Simulation summary

Calculations on bulk InAs (F-43m) in which 3.7% of the indium sites are occupied by magnesium (impurity density 6.6×10²⁰ cm⁻³) (non-SOC calculation, ordered array of charge-neutral dopants, undoped r2SCAN+rVV10 cell parameters) with HSE06 on r2SCAN geometries (remark: not checked against measurements) yield a Fermi level below the valence band edge (undoped host with as many holes in jellium) of 0.218 eV.
With r2SCAN + transition-state theory with a kT/h prefactor, we obtain for a regular O atom near the interface of amorphous SiO2 on β-Ga2O3(-201) (5.8 Å into the amorphous SiO2 from interface 2, total charge +1, reaction: among the atoms of O-H, a step that breaks O-H and forms O-H) (remark: one path at one site in one model; a more direct path may be much lower; not checked against measurements) a log10 of the zero-point-corrected forward rate per second (at 125 °C) of -6.0, a log10 of the zero-point-corrected forward rate per second (at 400 °C) of 2.0, a log10 of the zero-point-corrected reverse rate per second (at 125 °C) of -1.9 and a log10 of the zero-point-corrected reverse rate per second (at 400 °C) of 4.4.
Calculations on the reaction Mo((CH3)3CN)2(N(CH3)2)2* → Mo((CH3)3CN)2(CH3NCH2)(N(CH3)2)* + H* on Mo(110) precovered with 3.4 N(CH3)2 per nm² (supercell area of 1.75 nm²) with harmonic transition-state theory on r2SCAN+rVV10//rev-vdW-DF2 (remark: the same calculation in rev-vdW-DF2 missed its lab check on clean surfaces' barriers; the layer rearranges into a higher form than its reference, and a lower one may exist; may be too fast, as any rise to the separated fragments isn't counted) yield a log10 of the forward rate constant in s⁻¹ (200 °C) of 0.9, a log10 of the forward rate constant in s⁻¹ (300 °C) of 1.6, a log10 of the forward rate constant in s⁻¹ (400 °C) of 2.1 and a log10 of the reaction probability per collision from the gas (300 °C, if the layer doesn't block it) of -11.9.
Calculations on an In atom (bonded to 5 O and 1 H; to 6 O without the defect; 2.13 Å from the defect) at an O vacancy holding one H (charge +1; as H on metal; the missing O was bonded to 1 In and 2 Ga; nearest metals Ga at 1.8 Å, Ga at 2.2 Å, In at 2.5 Å, Ga at 2.8 Å and In at 3.6 Å) in a-In-Ga-O (cation ratio In:Ga = 1:1) with LAK on r2SCAN geometries (remark: such values missed their lab check, which had only other elements; a learned potential made the glass) yield a quadrupole coupling C_Q of ¹¹⁵In of 244 MHz.
With r2SCAN+rVV10 on rescaled r2SCAN geometries, we obtain for O trapped at a vacancy of Si in TiSi [Pnma] (O next to 5 Ti) (remark: not checked against measurements) a binding energy of interstitial O to the vacancy (positive if they attract, without zero-point energy) of 3.29 eV and a binding energy of interstitial O to the vacancy (positive if they attract, with zero-point energy from r2SCAN) of 3.32 eV.
With rev-vdW-DF2, we obtain for the conversion of adsorbed CH₂CH₂CCCHCHC and adsorbed oxygen into adsorbed CHCH₂CCCHCHC and adsorbed OH on Ir(211) (remark: this method missed its lab check) an activation barrier from the separately adsorbed reactants of 1.42 eV.
With r2SCAN+rVV10//rev-vdW-DF2, we obtain for CH₃CH₂CH(ads) → CH₃CH₂C(ads) + H(ads) on Ni-terminated δ-Ni₂Si(100) (axes b < a < c) (remark: the same calculation in rev-vdW-DF2 missed its lab check) an activation barrier from the adsorbed reactant of 0.64 eV.
Calculations on an adatom of O on free-standing monolayer WS2 (2H) under 4% biaxial tension with r2SCAN+rVV10 (remark: not checked against measurements) yield a binding energy of the free neutral atom to the sheet (positive if bound) of 3.36 eV.
With r2SCAN ΔSCF on HSE06 geometries, we obtain for an As atom (bonded to 1 Al at 2.45 Å and 3 Ga at 2.46 Å; 2.1 Å into the Al0.25Ga0.75As from the interface) in a stack of pseudomorphic Al₀.₂₅Ga₀.₇₅As layer on a GaAs(001) substrate (remark: atoms' shifts narrowly missed their lab check; one small model of the interface; the alloy is an ordered stand-in; includes this model's interface dipole) a core-level As 3d binding-energy shift (relative to the mean line inside the GaAs) of -0.04 eV.
With r2SCAN+rVV10, we obtain for the reaction Si-H + HF → Si-F + H2 of one molecule with one Si-H bond in amorphous Si₄₀C₄₄H₆₀ (SiC:H, [H] = 42 at.%) (H bound to 1 Si is displaced from Si with 2 H and 2 C ligands, at a single representative 1.49 Å bond) (remark: this method missed its lab check on reaction energies; the glass is a bond-switching model) a reaction energy (from the free gas and the empty glass, with the by-product removed to the gas, negative if favourable) of -1.34 eV.
Calculations on a Zn atom (neighbours O at 1.93, 1.98, 2.01 and 2.11 Å; H at 1.67 Å; nearest metal In at 2.95 Å; 1.67 Å from the defect) at interstitial H (charge 0; as H on metal; nearest metals Zn at 1.7 Å, Zn at 1.7 Å, Zn at 2.4 Å, Zn at 2.5 Å and Zn at 2.9 Å) in a-In-Zn-O (cation ratio In:Zn = 1:5) with HSE06 on r2SCAN geometries (remark: a learned potential made the glass; the structure isn't a minimum in HSE06; the isotropic part lacks core polarization; this form is never the stable one in HSE06) yield an isotropic ⁶⁷Zn hyperfine coupling of -53.7 MHz, a principal ⁶⁷Zn hyperfine value (smallest in size) of -33.1 MHz, a principal ⁶⁷Zn hyperfine value (middle in size) of -59.6 MHz and a principal ⁶⁷Zn hyperfine value (largest in size) of -68.5 MHz.
Calculations on a Zn atom (bonded to 4 O; 2.71 Å from the defect) at an O vacancy (charge +2; the missing O was bonded to 1 Ga and 2 Zn; nearest metals Ga at 2.0 Å, Zn at 2.1 Å, Zn at 2.7 Å, Ga at 3.1 Å and Ga at 3.1 Å) in a-InGaZnO₄ (cooling rate 3 K/ps) with LAK on r2SCAN geometries (remark: such values missed their lab check; a learned potential made the glass; the structure isn't a minimum in HSE06; includes a lasting rearrangement of the glass) yield a quadrupole coupling C_Q of ⁶⁷Zn of 33.6 MHz.
With r2SCAN+rVV10, we obtain for one NH3 molecule in CH₂-bridged OSG (SiCOH) with CH₂ at 25% of the bridging sites (modeled as Si₃₂C₁₆O₄₈H₃₂) (saddle-point configuration at one amorphous cell's bottleneck, nearest atom 1.67 Å from the bottleneck center in the gas-free matrix, minimum penetrant–matrix distance H–O 2.08 Å) (remark: the glass is a bond-switching model) a Bader charge of the molecule of 0.01 e, a longest bond length in the molecule of 1.022 Å, a largest displacement of an atom of the glass of 0.55 Å and a strain energy of the glass of 0.16 eV.
With r2SCAN+rVV10//rev-vdW-DF2, we obtain for the sublimation 1/2 Ga2(C4H11N2)2(Me)4(s) → GaC6H17N2(g) (C4H11N2 has SMILES CC(C)(C)N[NH-]) (molecular crystal, space group Pca21, 4 formula units per primitive cell, an ordered model of a disordered crystal) (remark: the same calculation in rev-vdW-DF2 missed its lab check on differences between like compounds) a static sublimation energy (no vibrations) of 156.7 kJ/mol and a sublimation enthalpy at 298 K (estimated as the static energy minus 2RT) of 151.7 kJ/mol.
With PBEsol on rescaled r2SCAN geometries (VASP), we obtain for Si-site As at the (111) ESF in Si [No. 227] (charge state +1, relative to its bulk site) (remark: not checked against measurements) a site energy (1.2 Å from the fault's middle, in cubic stacking) of 0.020 eV and a site energy (2.0 Å from the fault's middle, in hexagonal stacking) of -0.020 eV.
Calculations on the reaction N-Hf(NMe2)3* + NH3 → N-Hf(NH2)(NMe2)2* + HNMe2 (co-reactant's ligand exchange; following N-H* + Hf(NMe2)4 → N-Hf(NMe2)3* + HNMe2; the grafted Hf is bonded to one NH and one NH2 of the surface) on β-Si₃N₄(0001) substrate with reactive-site densities of 6.0 NH₂/nm² and 6.0 NH/nm² (1.50 nm² supercell) with r2SCAN+rVV10 yield a H-N distance at the transition state (a bond that the reaction forms) of 1.32 Å, a Hf-N distance at the transition state (a bond that the reaction forms) of 2.30 Å, a N-H distance at the transition state (a bond that the reaction breaks) of 1.28 Å, a Hf-N distance at the transition state (a bond that the reaction breaks) of 2.27 Å and a lower bound on the transition state's imaginary frequency of 1137 cm-1.
With transition-state theory on ωB97M-V//r2SCAN+rVV10, we obtain for the reaction Ru(CO)3(tmm·H)* + H2 → RuH(CO)3* + tmm·H2 on amorphous SiO2 with 4.1 OH per nm², carrying the product of O-H* + Ru(tmm)(CO)3 → O-Ru(CO)3(tmm·H)* (1.45 nm² cell, gas at 10 Pa) (remark: not checked against measurements; one patch of a glass that a learned potential made; the slab has a lower form) a Arrhenius activation energy of the reaction from the adsorbed state (250 °C) of 1.21 eV, a log10 of the rate constant of the reaction from the adsorbed state in s⁻¹ (250 °C) of 0.3, a log10 of the reverse rate constant in s⁻¹ (250 °C) of 4.6, a Arrhenius activation energy of desorption of the gaseous product (250 °C) of 0.41 eV, a log10 of the rate constant of desorption of the gaseous product in s⁻¹ (250 °C) of 12.0 and a log10 of the reaction probability per collision (250 °C) of -12.8.
Calculations on an adlayer of OH on Si-terminated IrSi(011) (axes b < a < c) (1.57 nm² cell) with RPBE//rev-vdW-DF2 (remark: not checked against measurements; may be far too high, as forms that rebuild the surface were set aside) yield a mean formation energy per adsorbate (6.4 per nm², against H2O(g) and H2(g)) of -0.75 eV.
Calculations on Al substituting for Sc at the coincidence interface of Al3Sc(111) with Si-terminated 3C-SiC(111) (antisite areal density 1/1.16 nm⁻², 4:13 coincidence-site supercell, twisted by 13.9°, with 4.1% and 4.1% strain on SiC) with r2SCAN meta-GGA (remark: not checked against measurements; an idealized interface, with no sites tried inside the SiC; the conductor would break within itself first) yield a free-surface segregation energy from a substitutional site in bulk Al3Sc (negative if bound) (antisite atom on the Al3Sc fracture surface) of -0.96 eV.
Calculations on Mg/Si co-doped zinc-blende AlN (25% Mg and 25% Si, as fractions of cation sites) (fully relaxed Al₂₄Mg₁₂Si₁₂N₄₈ supercell, one special quasi-random structure) with HSE06 on r2SCAN+rVV10 geometries (remark: not checked against measurements) yield an energy relative to the wurtzite phase of 56.2 meV per formula unit.
Calculations on gaseous AlH(SiMe3) (name: hydrido(trimethylsilyl)aluminium) with ωB97M-V//ωB97X-D3(BJ) yield a Al 3p share of the extra electron's orbital in the relaxed anion of 52 %, a Al 3s share of the extra electron's orbital in the relaxed anion of 25 %, a Si 3p share of the extra electron's orbital in the relaxed anion of 8 %, a share of the extra electron's orbital in the relaxed anion that lies outside the free atoms' occupied shells of 4 % and a root-mean-square radius of the extra electron's orbital in the relaxed anion of 2.2 Å.
Calculations on In substituting for Cu at the (111) coherent twin boundary in Cu [No. 225] with r2SCAN meta-GGA (remark: not checked against measurements) yield a segregation energy (on the site nearest the fault plane, negative if bound) of -0.045 eV.
Calculations on interstitial B in C [Fd-3m] (charge +1, Cs but nearly C2v symmetry, local vibrational mode: the highest of 2, mainly a stretch of C-B) with r2SCAN meta-GGA (remark: the structure may be metastable in r2SCAN) yield a share of the mode's kinetic energy (on the defect's B) of 0.51, a share of the mode's kinetic energy (on a C 1.32 Å from the defect's B) of 0.47 and an angle of the motion from a ⟨100⟩ direction (for the defect's B) of 10 degrees.
With r2SCAN+rVV10//PBE0-D3(BJ), we obtain for the gas-phase reaction AlH2(EtCp) → AlH2(CH3) + cyclo[C(CH2)CHCHCHCH] (remark: not checked against measurements) a reaction enthalpy at 298 K of 169.4 kJ/mol.